Calculated properties

H_i near the Si3N4/GaN interface, both polar faces of GaN, 2.7 Å into the amorphous Si3N4 from interface 1, the Ga face, (0001), of GaN against Si3N4, bonded to 1 N at charge +2, bonded to 1 Si at charge -1 / TASK (remark: one site in one model; shallow levels aren't counted; the defect moves or rebonds away from this site; its depth differs with its charge) / stable charge with the Fermi level at the VBM of GaN: 1 e / stable charge with the Fermi level at the CBM of GaN: -1 e